We ran PBE0-D3(BJ)//ωB97X-D3(BJ) on the gas-phase dissociative ionization e⁻ + InMe(Me-amd) → In(Me-amd)⁺ + CH3 + 2 e⁻ (Me-amd: N,N'-dimethylacetamidinato) (remark: not checked against measurements) and found that its Eth (thermochemical, 0 K) is 7.79 eV.

We ran B2GP-PLYP-D3(BJ)//ωB97X-D3(BJ) on the gas-phase dipolar dissociation e⁻ + Pt(PF3) → Pt⁺ + PF3⁻ + e⁻ (remark: not checked against measurements; includes a large, rough spin-orbit shift) and found that its Eth (thermochemical, 0 K) is 12.35 eV.

When the gas-phase ion-pair formation e⁻ + SnCl3(OEt) → SnCl2(OEt)⁺ + Cl⁻ + e⁻ is calculated with PBE0-D3(BJ)//ωB97X-D3(BJ) (remark: not checked against measurements), the Eth (thermochemical, 0 K) is 8.20 eV.

When the gas-phase electron-impact dissociative ionization Fe(CO)2(NO)2 + e⁻ → NO⁺ + Fe(CO)2(NO) + 2e⁻ is calculated with B2GP-PLYP-D3(BJ)//ωB97X-D3(BJ) (remark: not checked against measurements), the Eth (thermochemical, 0 K) is 10.75 eV.

When dissociative electron attachment to gas-phase Co(CO)(NO)(OH2) forming NO⁻ and Co(CO)(OH2) is calculated with ωB97M-V//ωB97X-D3(BJ) (remark: not checked against measurements; spin-contaminated), the Eth (thermochemical, 0 K) is 1.46 eV.

We ran B2GP-PLYP-D3(BJ)//ωB97X-D3(BJ) on the gas-phase ion-pair formation e⁻ + Ru(dmbd)(CO)2 → Ru(dmbd)(CO)⁻ + CO⁺ + e⁻ (dmbd: 2,3-dimethylbutadiene) (remark: not checked against measurements) and found that its Eth (thermochemical, 0 K) is 15.28 eV.

When electron-induced heterolysis of gas-phase W(N2) into the W anion and the N2 cation is calculated with ωB97M-V//ωB97X-D3(BJ) (remark: not checked against measurements; unsure, as CCSD(T) disagrees; includes a large, rough spin-orbit shift; a ground state's spin is unsure), the Eth (thermochemical, 0 K) is 15.63 eV.

When the gas-phase dissociative electron attachment e⁻ + NiF(dmamp) → NiF⁻ + dmamp (dmamp: 1-dimethylamino-2-methyl-2-propoxo) is calculated with PBE0-D3(BJ)//ωB97X-D3(BJ) (remark: not checked against measurements; a ground state's spin is unsure), the Eth (thermochemical, 0 K) is 3.02 eV.